First-principles data

According to r2SCAN on r2SCAN+rVV10 geometries, a surface Ta atom (bonded to H and 4 N, and to Si of the adsorbate; 0.6 Å below the adsorbate-free surface's top heavy atom) beside reacted SiH3(NiPr2) (split into C6H16NSi (on N and Ta) and H (on Ta)) on clean cubic TaN(100) in a distorted geometry (coverage 0.65 × 10¹⁴ cm⁻²) (remark: the thin slab distorts; the surface is metastable, as it has a lower form; other products may be lower) has a Bader charge of Ta (ground state) of 1.49 e and a Bader charge of Ta (with the core hole, counting its charge) of 0.89 e.